Computed values

Q: What does harmonic transition-state theory on RPBE//rev-vdW-DF2 give for WO2Cl2* → WO2Cl* + Cl* on O-precovered, Si-terminated tetragonal WSi2(112) (12.9 O/nm²) (surface cell area 1.24 nm²) (remark: the surface itself rearranges; an adsorbed state may be short-lived; it may split as it lands; may include a further rebuilding of the surface)?
A: The log10(k1/s⁻¹), forward step, T = 200 °C is -4.5, the log10(k1/s⁻¹), forward step, T = 300 °C is -1.6 and the log10(k1/s⁻¹), forward step, T = 400 °C is 0.4.

Q: What does harmonic transition-state theory on optB88-vdW//rev-vdW-DF2 give for the reaction Ti(CH2)(CH3)Cp2* → Ti(CH3)Cp2* + CH2* on Si/Ti-terminated C54-TiSi2(131) (axes a < b < c) (remark: the same calculation in rev-vdW-DF2 missed its lab check on barriers; an adsorbate's ring lies on the surface, and has nearly left its metal; a lower path, on which other bonds change too, may exist)?
A: The log10(k1/s⁻¹), forward step, T = 200 °C is 1.1, the log10(k1/s⁻¹), forward step, T = 300 °C is 3.0, the log10(k1/s⁻¹), forward step, T = 400 °C is 4.4 and the 300 °C reverse rate constant per site at unit coverages, log10(k/s⁻¹) is -7.2.

Task: estimate the harmonic transition-state theory on optB88-vdW//rev-vdW-DF2 result for CH3N(ads) → CH2N(ads) + H(ads) on Al-terminated NiAl(100) (remark: the same calculation in rev-vdW-DF2 missed its lab check on barriers).
Answer: log10(k1/s⁻¹), forward step, T = 200 °C 9.7, log10(k1/s⁻¹), forward step, T = 300 °C 10.2, log10(k1/s⁻¹), forward step, T = 400 °C 10.6 and 300 °C reverse rate constant per site at unit coverages, log10(k/s⁻¹) 8.6

Q: What does harmonic transition-state theory on rev-vdW-DF2 give for the reaction HBr* → Br* + H* on Mo/Si-terminated tetragonal MoSi2(110) (remark: this method missed its lab check on barriers; the saddle is mainly another motion than the bond's breaking)?
A: The log10(k1/s⁻¹), forward step, T = 200 °C is 12.6, the log10(k1/s⁻¹), forward step, T = 300 °C is 12.7, the log10(k1/s⁻¹), forward step, T = 400 °C is 12.7, the 300 °C reverse rate constant per site at unit coverages, log10(k/s⁻¹) is 1.6 and the log10 of the fraction of gas-phase collisions with the surface that lead to reaction at 300 °C is 0.0.